First-principles data

Crystal; System; Theory; Remark; Impurity segregation energy at its preferred segregation site, relative to its preferred site in bulk molybdenum (negative if bound) [eV]
F at the Σ5 (210)[001] symmetric tilt grain boundary in bcc Mo; 1.13 solute atoms per nm²; r²SCAN; this method missed its lab check; -2.69